First-principles data

HfSnO4 [P-4m2] by GW (G0W0@LDA) → calculated minimum direct band gap 3.556 eV
InSc2AlN4 [P-4m2] by DFT-PBEsol → compression modulus 154 GPa
V2H [I41/amd], -3% biaxial strain in the (001) plane, other dimensions held by DFT-r2SCAN → mean NN distance 1.788 Å, minimum first-shell distance around V 1.788 Å, maximum first-shell bond length around vanadium 1.788 Å
VTaNbC3 [P-3m1], P-3m1 order with 33% unlike pairs by rSCAN (remark: doubtful: it includes the strain energy of another functional's geometry) → ΔH_f -0.65 eV atom⁻¹
NiSnSe [P2_13] by MACE-MPA-0 (machine-learned potential) (remark: without LO-TO splitting) → highest phonon wavenumber at q = 0 (without LO–TO splitting) 219 cm^-1
Mo2CoNiSi2 [R-3m], -0.75% uniaxial strain along [11-20] by optB88-vdW → calculated band gap E_g 0.00 eV
HgZnS2 [P3m1], -1.5% uniaxial strain along [11-20] by Stillinger-Weber (force field) → E_strained − E_unstrained 1.327 meV/atom, uniaxial stress (+ tensile, − compressive) -1.235 GPa
CdAlS2Cl [P2/m] by PBEsol+D3(BJ) → direction-averaged hole mass m_h (harmonic mean) 0.831 m0